First-principles data

Crystal  Case  Functional  Mean length of the Ge-Ge bonds anchoring it to the surface, before the kick [angstrom]  Length of the Ge-Si bond anchoring it to the surface prior to recoil [angstrom]  Intragroup Ge-H bond length before the kick [angstrom]  Q_Bader(group) before recoil [e]
Si0.5Ge0.5(100) with OH bound to the Si and H bound to the Ge of every dimer, alternately on either side of the row  recoil ejection of GeH from the surface, GeH kicked collectively along the outward normal, 2 Ge–Ge + 1 Ge–Si bonds to the surface, Ge depth 2.09 Å below the top atom, cell area 1.22 nm², 0 K  r2SCAN meta-GGA  2.45  2.47  1.55  -0.09